DFT (r2SCAN) run on Ga2O3 in the amorphous phase, Ga atom (with a share of the trapped electrons; neighbours O at 1.86, 1.90 and 1.98 Å; nearest metal Ga at 2.36 Å; 3.91 Å from the defect) at an O vacancy holding one H (charge -1; as H on metal; the missing O was bonded to 3 Ga; nearest metals Ga at 1.6 Å, Ga at 1.9 Å, Ga at 2.4 Å, Ga at 3.2 Å and Ga at 3.5 Å) (remark: such values missed their lab check; a learned potential made the glass; metals trap two of the electrons, and in HSE06 such forms are almost never as stable as charge +1) finished: ⁷¹Ga quadrupolar coupling constant C_Q = 28.0 MHz, electric field gradient asymmetry parameter = 0.70
DFT (LDA) run on antiparallel BL HfSe2 in the AbC AcB → AbC BaC sliding transition, bottom-up stacking notation, uppercase anions (remark: not checked against measurements) finished: formation energy of a shear domain wall within the FK model = 0.639 eV/nm, line energy of a tensile domain wall in the Frenkel-Kontorova model = 1.002 eV/nm, FK-model width of a tensile domain boundary = 7.12 nm